Simulation summary

r2SCAN predicts that TiVInC (P63mc, no. 186) has an electronic density of states near the Fermi level (within about 0.2 eV) of 0.599 states/eV per atom.